With DFT-PBEsol, we obtain for the band of the bend of OH bonded to Si (3 modes per cell) at the reacting site after the step O-H* + Mo(NMe2)4 → O-Mo(NMe2)3* + HNMe2 on hydroxylated (101) face of α-cristobalite SiO2 with 4.9 OH nm⁻² present as single silanols (1.6 nm² cell) (remark: not checked against measurements; the product may have lower forms; rough, from few k-points) an infrared band strength per cell, summed over the two in-plane axes of 120 km/mol.